Simulation summary

Within AM05, Fe3Au8 (C2/m) (on the lattice of Fe3Pd8) is found to have a magnetization M of 0.83 Bohr magnetons per atom. C12H10CuN12 (P-1, no. 2) (under biaxial strain of -0.75% in the (001) plane) was studied in HSE06+D3(BJ), where its magnetization M equals 0.03 Bohr magnetons per atom. Within r2SCAN, CrNi6Sb (P4/mmm) (+1.6% uniaxial strain along [110]) is found to have a magnetization M of 0.36 Bohr magnetons per atom. Fe2Co5Ni (I4/mmm) was studied in PBEsol+SOC, where its magnetization M equals 1.68 Bohr magnetons per atom. MgCu2F6 (P-31m) was studied in mTASK, where its magnetization M equals 0.22 Bohr magnetons per atom. Within LDA, U2TlSe6 (Immm) (+2.4% biaxial strain in the (001) plane) (remark: doubtful: the k-mesh, or the interpolation on it, may be too coarse) is found to have a magnetization M of 0.39 Bohr magnetons per atom. Within HSE06, MgMn4Se2Te3 (I-4m2, no. 119) (ferromagnetic order) is found to have a magnetization M of 2.00 Bohr magnetons per atom. CrRhNi2 (I-4m2, no. 119) was studied in r2SCAN, where its magnetization M equals 0.00 Bohr magnetons per atom.